According to DFT-LDA, ZrTaSi (Imma) has a density of states within about 0.2 eV of the Fermi energy of 0.701 states/eV per atom.